Q: What does r2SCAN+rVV10 give for pseudomorphic V/W(110) (3 atomic layers thick)?
A: The WF is 3.71 eV, the nearest-neighbour distance between first-layer atoms and substrate W atoms is 2.62 angstrom, the first-layer Bader charge per atom is 0.36 e, the top-layer spin magnetic moment per atom (Hirshfeld, absolute value) is 2.10 μB and the d-band center (εd) of the topmost layer relative to EF is 0.68 eV.